{"formula": "CaMg7Cu5", "sg": "Imm2", "xc": "DFT-r2SCAN", "electrons per atom (filled shells, Cu 3d)": 9.8, "band centre from the Fermi level (filled shells, Cu 3d) [eV]": -3.06}
{"formula": "intermetallic VNi₆Pd", "sg": "P4/mmm", "xc": "DFT-r2SCAN", "log moment slope with log volume": 6.98, "hydrostatic bulk modulus [GPa]": 215}